| Compound | Space group | Method | Remark | Result |
|---|---|---|---|---|
| Ca3SnF2 | Cmcm, orthorhombic | HSE06 + spin-orbit coupling | - | undoped conductivity over relaxation time (900 K) 0.0026 ×10¹⁸ per Ω m s |
| ZrSnTe | P4/nmm, tetragonal | r²SCAN + spin-orbit coupling | The undoped crystal's own electrons and holes change the coefficient by 10 μV/K or more up to 10²⁰ per cm³ at 300 K, up to 10²¹ at 600 K and up to 10²¹ at 900 K, and the second set's often at heavier doping and lower temperature too. Those values hang on the overlap, and on giving electrons and holes the same relaxation time. r2SCAN can close a real gap. HSE06 gives these bands no gap | undoped conductivity over relaxation time (a, 300 K) 120 ×10¹⁸ per Ω m s; undoped conductivity over relaxation time (a, 600 K) 170 ×10¹⁸ per Ω m s; undoped conductivity over relaxation time (a, 900 K) 200 ×10¹⁸ per Ω m s; undoped conductivity over relaxation time (c, 300 K) 12 ×10¹⁸ per Ω m s; undoped conductivity over relaxation time (c, 600 K) 14 ×10¹⁸ per Ω m s; undoped conductivity over relaxation time (c, 900 K) 16 ×10¹⁸ per Ω m s |